{"compound": "InSi2TaO8", "space_group": "I-4m2", "method": "SevenNet-0 (machine-learned potential)", "cell volume per atom [Å³ per atom]": 10.9}
{"compound": "ordered K0.5Na0.5Co2Se2", "space_group": "C2/m", "system": "biaxially strained by -0.75% in the (001) plane", "method": "SevenNet-l3i5 (machine-learned potential)", "cell volume per atom [Å³ per atom]": 19.2}
{"compound": "Zn2CaS2Te", "space_group": "Imm2", "method": "r²SCAN+D3(BJ)", "hole conductivity effective mass (directional harmonic mean) [m₀]": 0.848}
{"compound": "MgFeF4", "space_group": "Cmmm", "system": "-1.5% uniaxial strain along [001]", "method": "PBE+U", "net magnetic moment μ [μ_B/atom]": 0.67}
{"compound": "vanadium(III) nitride (VN)", "space_group": "Fm-3m", "system": "under 9 GPa pressure", "method": "revPBE", "N(E_F) [states/eV per atom]": 0.892, "mean magnitude of the group velocity on the Fermi surface [10⁵ m/s]": 4.310}
{"compound": "lithium niobium osmium oxide (Li2NbOsO6)", "space_group": "R3", "system": "biaxially strained by -2.4% in the (0001) plane", "method": "DFT (r2SCAN)", "net magnetic moment μ [μ_B/atom]": 0.30}
{"compound": "HfZr3CN3", "space_group": "Amm2", "system": "-2.4% uniaxial strain along [001]", "method": "DFT (r2SCAN)", "density of electronic states g(E) within roughly 0.2 eV on either side of the Fermi level [states/eV per atom]": 0.254, "E(ε) − E(0) [meV atom⁻¹]": 12.45, "uniaxial normal stress (compression negative) [GPa]": -14.35}
{"compound": "AlGaN2", "space_group": "P3m1", "method": "DFT (PBEsol)", "G_H [GPa]": 112.3, "modulus of elasticity (Hill average) [GPa]": 282.8, "C11 [GPa]": 361.1, "C12 [GPa]": 132.4, "C13 [GPa]": 98.65}